Task: estimate the r2SCAN with a full core hole result for an O atom (neighbours Ga at 1.82 Å (which has 4 O), Ga at 1.84 Å (4 O), Zn at 2.05 Å (6 O); 2.88 Å from the defect) at an O vacancy (charge 0; the missing O was bonded to 2 Ga and 1 Zn; nearest metals Ga at 1.1 Å, Zn at 2.1 Å, Ga at 2.8 Å, Ga at 3.0 Å and Ga at 3.2 Å) in amorphous InGaZnO4 (remark: such values missed their lab check; a learned potential made the glass).
Answer: defect-induced shift of the same atom's O K-edge onset -0.67 eV and O K-edge NEXAFS centroid shift referenced to the same atom without the defect -0.52 eV